First-principles data

When an isolated pair of neutral Mo and Bi atoms (lowest electronic state found, classical scattering by the repulsive part of the potential, by centre-of-mass energy) is calculated with scalar-relativistic MP2 (remark: not checked against measurements), the transport cross-section σ_tr at E = 100 eV is 5.87 Å², the transport cross-section σ_tr at E = 300 eV is 3.73 Å², the transport cross-section σ_tr at E = 1000 eV is 2.12 Å² and the transport cross-section σ_tr at E = 3000 eV is 1.18 Å².

We ran scalar-relativistic LDA on the S–Nb pair (neutral atoms, isolated) (energies in the center-of-mass system, classical scattering by the repulsive branch of the lowest state identified) (remark: not checked against measurements) and found that its transport cross-section σ_tr at E = 100 eV is 3.81 Å², its transport cross-section σ_tr at E = 300 eV is 2.35 Å², its transport cross-section σ_tr at E = 1000 eV is 1.16 Å² and its transport cross-section σ_tr at E = 3000 eV is 0.560 Å².

When an isolated pair of neutral Cr and I atoms (lowest electronic state found, classical scattering by the repulsive part of the potential, by centre-of-mass energy) is calculated with scalar-relativistic Hartree-Fock (remark: not checked against measurements), the transport cross-section σ_tr at E = 100 eV is 4.83 Å², the transport cross-section σ_tr at E = 300 eV is 2.95 Å², the transport cross-section σ_tr at E = 1000 eV is 1.51 Å² and the transport cross-section σ_tr at E = 3000 eV is 0.781 Å².

We ran scalar-relativistic MP2 on the P–Hg pair (neutral atoms, isolated) (energies in the center-of-mass system, classical scattering by the repulsive branch of the lowest state identified) (remark: not checked against measurements) and found that its transport cross-section σ_tr at E = 100 eV is 4.15 Å², its transport cross-section σ_tr at E = 300 eV is 2.61 Å² and its transport cross-section σ_tr at E = 1000 eV is 1.40 Å².

We ran scalar-relativistic PBE0 on the Se–Sb pair (neutral atoms, isolated) (energies in the center-of-mass system, classical scattering by the repulsive branch of the lowest state identified) (remark: not checked against measurements) and found that its transport cross-section σ_tr at E = 100 eV is 4.91 Å², its transport cross-section σ_tr at E = 300 eV is 3.10 Å², its transport cross-section σ_tr at E = 1000 eV is 1.73 Å² and its transport cross-section σ_tr at E = 3000 eV is 0.903 Å².

When an isolated pair of neutral In and La atoms (lowest electronic state found, classical scattering by the repulsive part of the potential, by centre-of-mass energy) is calculated with scalar-relativistic ωB97M-V (remark: not checked against measurements), the transport cross-section σ_tr at E = 100 eV is 5.87 Å², the transport cross-section σ_tr at E = 300 eV is 3.68 Å², the transport cross-section σ_tr at E = 1000 eV is 2.09 Å² and the transport cross-section σ_tr at E = 3000 eV is 1.12 Å².

When an isolated pair of neutral Re and Au atoms (lowest electronic state found, classical scattering by the repulsive part of the potential, by centre-of-mass energy) is calculated with scalar-relativistic Hartree-Fock (remark: not checked against measurements), the transport cross-section σ_tr at E = 100 eV is 5.66 Å², the transport cross-section σ_tr at E = 300 eV is 3.73 Å², the transport cross-section σ_tr at E = 1000 eV is 2.24 Å² and the transport cross-section σ_tr at E = 3000 eV is 1.32 Å².

We ran scalar-relativistic PBE0 on an isolated pair of neutral V and Bi atoms (lowest electronic state found, classical scattering by the repulsive part of the potential, by centre-of-mass energy) (remark: not checked against measurements) and found that its transport cross-section σ_tr at E = 100 eV is 5.02 Å², its transport cross-section σ_tr at E = 300 eV is 3.09 Å², its transport cross-section σ_tr at E = 1000 eV is 1.66 Å² and its transport cross-section σ_tr at E = 3000 eV is 0.890 Å².

We ran scalar-relativistic PBE0 on an isolated pair of neutral V and Ba atoms (lowest electronic state found, classical scattering by the repulsive part of the potential, by centre-of-mass energy) (remark: not checked against measurements) and found that its transport cross-section σ_tr at E = 100 eV is 4.59 Å², its transport cross-section σ_tr at E = 300 eV is 2.84 Å², its transport cross-section σ_tr at E = 1000 eV is 1.48 Å² and its transport cross-section σ_tr at E = 3000 eV is 0.774 Å².

When the F–Si pair (neutral atoms, isolated) (energies in the center-of-mass system, classical scattering by the repulsive branch of the lowest state identified) is calculated with scalar-relativistic MP2 (remark: not checked against measurements), the transport cross-section σ_tr at E = 100 eV is 2.07 Å², the transport cross-section σ_tr at E = 300 eV is 1.17 Å², the transport cross-section σ_tr at E = 1000 eV is 0.478 Å² and the transport cross-section σ_tr at E = 3000 eV is 0.191 Å².

When the Na–Cd pair (neutral atoms, isolated) (energies in the center-of-mass system, classical scattering by the repulsive branch of the lowest state identified) is calculated with scalar-relativistic MP2 (remark: not checked against measurements), the transport cross-section σ_tr at E = 100 eV is 3.60 Å², the transport cross-section σ_tr at E = 300 eV is 2.12 Å², the transport cross-section σ_tr at E = 1000 eV is 1.03 Å² and the transport cross-section σ_tr at E = 3000 eV is 0.490 Å².

When the Ca–Zn pair (neutral atoms, isolated) (energies in the center-of-mass system, classical scattering by the repulsive branch of the lowest state identified) is calculated with scalar-relativistic ωB97M-V (remark: not checked against measurements), the transport cross-section σ_tr at E = 100 eV is 3.49 Å², the transport cross-section σ_tr at E = 300 eV is 2.01 Å², the transport cross-section σ_tr at E = 1000 eV is 1.04 Å² and the transport cross-section σ_tr at E = 3000 eV is 0.519 Å².

We ran scalar-relativistic CCSD(T) on the O–Rb pair (neutral atoms, isolated) (energies in the center-of-mass system, classical scattering by the repulsive branch of the lowest state identified) (remark: not checked against measurements) and found that its transport cross-section σ_tr at E = 100 eV is 2.63 Å², its transport cross-section σ_tr at E = 300 eV is 1.59 Å², its transport cross-section σ_tr at E = 1000 eV is 0.757 Å² and its transport cross-section σ_tr at E = 3000 eV is 0.335 Å².

We ran scalar-relativistic PBE0 on the Ni–Y pair (neutral atoms, isolated) (energies in the center-of-mass system, classical scattering by the repulsive branch of the lowest state identified) (remark: not checked against measurements) and found that its transport cross-section σ_tr at E = 100 eV is 3.65 Å², its transport cross-section σ_tr at E = 300 eV is 2.35 Å², its transport cross-section σ_tr at E = 1000 eV is 1.36 Å² and its transport cross-section σ_tr at E = 3000 eV is 0.713 Å².

We ran scalar-relativistic LDA on the S–K pair (neutral atoms, isolated) (energies in the center-of-mass system, classical scattering by the repulsive branch of the lowest state identified) (remark: not checked against measurements) and found that its transport cross-section σ_tr at E = 100 eV is 3.34 Å², its transport cross-section σ_tr at E = 300 eV is 1.94 Å², its transport cross-section σ_tr at E = 1000 eV is 0.843 Å² and its transport cross-section σ_tr at E = 3000 eV is 0.365 Å².

We ran scalar-relativistic LDA on the Na–Te pair (neutral atoms, isolated) (energies in the center-of-mass system, classical scattering by the repulsive branch of the lowest state identified) (remark: not checked against measurements; the basis may hold a barely bound electron too tightly) and found that its transport cross-section σ_tr at E = 3000 eV is 0.512 Å².

When the Nb–Mo pair (neutral atoms, isolated) (energies in the center-of-mass system, classical scattering by the repulsive branch of the lowest state identified) is calculated with scalar-relativistic CCSD(T) (remark: not checked against measurements; less sure, as one determinant describes the pair poorly), the transport cross-section σ_tr at E = 100 eV is 4.38 Å², the transport cross-section σ_tr at E = 300 eV is 2.98 Å², the transport cross-section σ_tr at E = 1000 eV is 1.73 Å² and the transport cross-section σ_tr at E = 3000 eV is 0.905 Å².

When the Kr–Hg pair (neutral atoms, isolated) (energies in the center-of-mass system, classical scattering by the repulsive branch of the lowest state identified) is calculated with scalar-relativistic CCSD(T) (remark: not checked against measurements), the transport cross-section σ_tr at E = 100 eV is 5.34 Å², the transport cross-section σ_tr at E = 300 eV is 3.40 Å², the transport cross-section σ_tr at E = 1000 eV is 1.94 Å² and the transport cross-section σ_tr at E = 3000 eV is 1.06 Å².

We ran scalar-relativistic Hartree-Fock on the Be–I pair (neutral atoms, isolated) (energies in the center-of-mass system, classical scattering by the repulsive branch of the lowest state identified) (remark: not checked against measurements) and found that its transport cross-section σ_tr at E = 100 eV is 2.76 Å², its transport cross-section σ_tr at E = 300 eV is 1.44 Å² and its transport cross-section σ_tr at E = 1000 eV is 0.629 Å².

When the Fe–Ir pair (neutral atoms, isolated) (energies in the center-of-mass system, classical scattering by the repulsive branch of the lowest state identified) is calculated with scalar-relativistic ωB97M-V (remark: not checked against measurements), the transport cross-section σ_tr at E = 100 eV is 4.00 Å², the transport cross-section σ_tr at E = 300 eV is 2.67 Å², the transport cross-section σ_tr at E = 1000 eV is 1.57 Å² and the transport cross-section σ_tr at E = 3000 eV is 0.877 Å².

When an isolated pair of neutral Sc and Y atoms (lowest electronic state found, classical scattering by the repulsive part of the potential, by centre-of-mass energy) is calculated with scalar-relativistic LDA (remark: not checked against measurements), the transport cross-section σ_tr at E = 100 eV is 4.08 Å², the transport cross-section σ_tr at E = 300 eV is 2.49 Å², the transport cross-section σ_tr at E = 1000 eV is 1.28 Å² and the transport cross-section σ_tr at E = 3000 eV is 0.622 Å².

We ran scalar-relativistic MP2 on an isolated pair of neutral N and Sr atoms (lowest electronic state found, classical scattering by the repulsive part of the potential, by centre-of-mass energy) (remark: not checked against measurements; less sure, as one determinant describes the pair poorly) and found that its transport cross-section σ_tr at E = 100 eV is 2.58 Å², its transport cross-section σ_tr at E = 300 eV is 1.53 Å², its transport cross-section σ_tr at E = 1000 eV is 0.714 Å² and its transport cross-section σ_tr at E = 3000 eV is 0.313 Å².

We ran scalar-relativistic Hartree-Fock on the S–V pair (neutral atoms, isolated) (energies in the center-of-mass system, classical scattering by the repulsive branch of the lowest state identified) (remark: not checked against measurements) and found that its transport cross-section σ_tr at E = 100 eV is 3.21 Å², its transport cross-section σ_tr at E = 300 eV is 1.89 Å², its transport cross-section σ_tr at E = 1000 eV is 0.896 Å² and its transport cross-section σ_tr at E = 3000 eV is 0.399 Å².

When the Mg–Mn pair (neutral atoms, isolated) (energies in the center-of-mass system, classical scattering by the repulsive branch of the lowest state identified) is calculated with scalar-relativistic PBE0 (remark: not checked against measurements), the transport cross-section σ_tr at E = 100 eV is 2.95 Å², the transport cross-section σ_tr at E = 300 eV is 1.64 Å², the transport cross-section σ_tr at E = 1000 eV is 0.743 Å² and the transport cross-section σ_tr at E = 3000 eV is 0.340 Å².